Simulation summary

triclinic C14H24N6Rb2 [P-1] by r2SCAN+rVV10 => interlayer spacing in the crystal 9.13 angstrom, shortest distance between atoms in adjacent layers 2.27 angstrom